Computed values

compound & case & method & Wiberg bond order from Mn to hydroxide & Wiberg bond order from Mn to water \\
\hline
aqueous [Mn(OH)$_3$(H$_2$O)]⁻ ion & distorted tetrahedral, sextet & ωB97M-V/SMD//B3LYP-D4 with no outer waters & 0.32 & 0.12 \\